First-principles data

When a neutral missing molybdenum atom (V_Mo) in Mo2RhPt (#123) (32-site supercell, all Δμ = 0 relative to the elemental phases) is calculated with GGA-PBEsol, the ΔE_f is 2.35 eV. We ran HSE06 hybrid DFT on a neutral Ga vacancy (site 6 of 6) in Ga6AlAs4Sb3 (Cm) (42-atom cell, from the pure elements) (remark: doubtful: it includes the strain energy of another functional's geometry) and found that its ΔE_f is 3.24 eV. When a neutral missing bismuth atom (V_Bi) in Ga2BiSbO8 (#65) (48-site supercell, all Δμ = 0 relative to the elemental phases) is calculated with r2SCAN+D4, the ΔE_f is 11.44 eV. When neutral antisite tellurium on the lead sublattice (Te_Pb) (site 1 of 4) in Pb8S4Se3Te (#2) (32-site supercell, all Δμ = 0 relative to the elemental phases) is calculated with HSE06 hybrid DFT, the ΔE_f is 2.10 eV. When a neutral Ta-on-Al antisite (site 1 of 2) in Al2TaNbO8 (C2) (24-atom cell, from the pure elements) is calculated with GGA-PBEsol (remark: doubtful), the ΔE_f is 2.64 eV. We ran GGA-PBEsol on a neutral missing tantalum atom (V_Ta) in TaW4 (#87) (Ta-rich environment, 25 atoms per supercell) and found that its ΔE_f is 4.82 eV. We ran HSE06 hybrid DFT on a neutral S vacancy in La3Te2S (P-3m1) (24-atom cell, from the pure elements) (remark: doubtful: it includes the strain energy of another functional's geometry) and found that its ΔE_f is 4.86 eV. We ran MACE-MPA-0 (machine-learned potential) on a neutral missing cadmium atom (V_Cd) (site 3 of 7) in Cd7S2Te5 (#160) (42-site supercell, all Δμ = 0 relative to the elemental phases) and found that its ΔE_f is 1.68 eV. When a neutral phosphorus interstitial (P_i) in ordered GaP0.625Sb0.375 (#146) (32-site supercell, all Δμ = 0 relative to the elemental phases) is calculated with r2SCAN+SOC (remark: doubtful: it includes the strain energy of another functional's geometry), the ΔE_f is 2.26 eV. We ran MACE-MPA-0 (machine-learned potential) on neutral oxygen at an interstitial site (O_i) in Sr2Bi3 (#52) (Bi-rich environment, 40 atoms per supercell) and found that its ΔE_f is -2.71 eV. When a neutral Au-on-Nb antisite in Zr2NbAu (P4/mmm) (32-atom cell, from the pure elements) is calculated with HSE06 hybrid DFT (remark: doubtful: it includes the strain energy of another functional's geometry), the ΔE_f is -0.70 eV. When a neutral missing chlorine atom (V_Cl) in KCdBiCl6 (#149) (27-site supercell, all Δμ = 0 relative to the elemental phases) is calculated with SevenNet-l3i5 (machine-learned potential), the ΔE_f is 1.89 eV.